Calculated properties

Within DFT-r2SCAN, a (100)-oriented surface of barium calcium copper oxide BaCaCuO₃ [C2/m] (t_film = 6.2 Å) (remark: doubtful) is found to have an E_vac − E_F of 1.85 eV. Within DFT-r2SCAN, Ba₄Zn₄P₂BiSbO₂ [P1] is found to have a mean interatomic distance between bismuth and its 3 nearest neighbouring atoms of 2.776 Å.